Calculated properties

| compound | space group | theory | result |
|---|---|---|---|
| BOS | P1, no. 1 | hybrid DFT (HSE06) | ε_∞ 3.81; RI 1.95; birefringence magnitude 0.751; below-bandgap Fresnel reflectance 0.104; electronic polarizability 5.09 Å³ per formula unit |
| WMoTe2Se2 | P3m1 | r2SCAN+rVV10 | vibrational Helmholtz free energy at 50 K 32 meV/atom; vibrational Helmholtz free energy at 100 K 28 meV/atom; vibrational Helmholtz free energy at 200 K 10 meV/atom; vibrational Helmholtz free energy at 298 K -20 meV/atom; vibrational Helmholtz free energy at 600 K -152 meV/atom; vibrational Helmholtz free energy at 1000 K -386 meV/atom |